formula; symmetry; case; method; result
AgGeAsO5; C2/c, no. 15; neutral Vac_As defect, 32-atom supercell; RS-DDH; "computed occupied-unoccupied gap 1.961 eV; net μ_spin per cell 3 Bohr magnetons; maximum spin magnetic moment on a single atom 0.541 Bohr magnetons"
CoNiSi; Pnma, no. 62; -; vdW-DF3-opt1; DOS near E_F (about ±0.4 eV) 0.777 states/eV per atom